Computed values

Q: What does evGW0@PBEsol give for AgZn2AlSeS3 in Cm, No. 8?
A: The calculated band gap Eg is 2.9 eV.

Task: estimate the PBEsol result for CaCuO2 in P4/mmm.
Answer: calculated band gap Eg 0.0 eV
In experiments on CaCuO2 (P4/mmm), the band gap is 1.5 eV.

Task: estimate the HSE06 result for LaPbSbO6 in P312, No. 149.
Answer: calculated band gap Eg 3.7 eV

Task: estimate the HSE06 result for Ta5Zn in P-62m, No. 189.
Answer: calculated band gap Eg 0.0 eV

Q: What does PBEsol give for Zr4AlGe in I422?
A: The calculated band gap Eg is 0.0 eV.

Q: What does r²SCAN+D3(BJ) give for SbSe2S3F in P1, No. 1?
A: The calculated band gap Eg is 0.6 eV.

Task: estimate the rev-vdW-DF2 result for BaCdPH in P63mc, No. 186 (using the BaCaPH cell parameters).
Answer: calculated band gap Eg 0.5 eV

Q: What does HSE06 give for gallium antimonide?
A: The calculated band gap Eg is 0.8 eV.
In experiments on it, the band gap is 0.7 eV (cubic, 300 K).

Task: estimate the HSEsol result for Heusler Co2FeSi (uniaxial [001] strain of -3.6%).
Answer: calculated band gap Eg 0.0 eV

Task: estimate the HSE06+D3(BJ) result for Hf3Se4Te2 in C2/m, No. 12 (biaxially strained by -4.5% in the (100) plane).
Answer: calculated band gap Eg 0.0 eV

Q: What does MS2 give for CdSiBi2 in I-42d, No. 122 (uniaxial [100] strain of +1%)?
A: The calculated band gap Eg is 0.0 eV.

Task: estimate the HSE06 result for KAlSe2 in C2, No. 5.
Answer: calculated band gap Eg 3.7 eV

Task: estimate the BEEF-vdW result for Fe2PdPt in I-4m2, No. 119.
Answer: calculated band gap Eg 0.0 eV

Task: estimate the HSE06 result for HgPb3Sn2Te6 in C2/m, No. 12.
Answer: calculated band gap Eg 0.0 eV

Task: estimate the DD-RSH-CAM result for indium monoselenide in C2/m, No. 12.
Answer: calculated band gap Eg 1.4 eV
In the lab, InSe (hexagonal) shows a band gap of 1.32 eV (30 K).

Task: estimate the RS-DDH+SOC result for CsNa2H3 in Immm.
Answer: calculated band gap Eg 5.1 eV

Task: estimate the HSE06 result for TiSiC2 in P-4m2, No. 115 ([001] axis strained by +2%, remaining dimensions unchanged).
Answer: calculated band gap Eg 1.0 eV

Q: What does r²SCAN give for CaLaAgGa in F-43m, No. 216?
A: The calculated band gap Eg is 0.0 eV.

Task: estimate the DD-r²SCANH+SOC result for FrRbLuInI6 in F-43m, No. 216.
Answer: calculated band gap Eg 4.0 eV

Q: What does HSE06 give for BaMgS2 in Pnma, No. 62?
A: The calculated band gap Eg is 3.4 eV.

Q: What does PBEsol give for MgZnIn4O8 in F-43m, No. 216 (uniaxial [111] strain of -2.25%)?
A: The calculated band gap Eg is 1.6 eV.

Task: estimate the DD-PBE0 result for Se4O9 in R-3, No. 148 (biaxially strained by -3% in the (0001) plane).
Answer: calculated band gap Eg 3.3 eV

Task: estimate the r²SCAN result for BeMg4S3Te2 in R3m, No. 160.
Answer: calculated band gap Eg 1.7 eV

Q: What does GW (G0W0@HSE06) give for Mg6GeO8 in Fm-3m, No. 225 (at 6 GPa)?
A: The calculated band gap Eg is 7.8 eV.

Q: What does HSE06 give for CaWO4 in I41/a (at 3 GPa)?
A: The calculated band gap Eg is 5.8 eV.

Task: estimate the SOGGA11-X result for ordered Mg0.5Zn0.5Se in R3m, No. 160 (biaxially strained by +1.5% in the (0001) plane).
Answer: calculated band gap Eg 4.4 eV

Task: estimate the LDA result for WAl in Cmcm, No. 63.
Answer: calculated band gap Eg 0.0 eV

Task: estimate the CAM-B3LYP result for MgCd2S3 in P3m1.
Answer: calculated band gap Eg 5.2 eV

Task: estimate the HSE06 result for WMoRu5Cu in Amm2.
Answer: calculated band gap Eg 0.0 eV

Task: estimate the r²SCAN+D3(BJ) result for K3TaS2Se2 in Fmm2 (on the lattice of Rb3TaS2Se2).
Answer: calculated band gap Eg 2.7 eV

Task: estimate the HSE06 result for platinum diselenide in R-3m, No. 166.
Answer: calculated band gap Eg 0.5 eV
Measurements on PtSe2 (1T, P-3m1) find a band gap of 0.62 eV (film, bilayer, scanning tunneling spectroscopy).

Q: What does PBEsol give for Fe2AsPTe2 in P-1, No. 2?
A: The calculated band gap Eg is 0.7 eV.